DFT results

Within DFT (r2SCAN), Sr<sub>2</sub>B<sub>4</sub>SnPbS<sub>12</sub> in P-1 (remark: doubtful: it includes the strain energy of another functional's geometry) is found to have an energy of mixing from SrB2PbS6 and SrB2SnS6 in the R-3 structure of 0.196 meV/atom.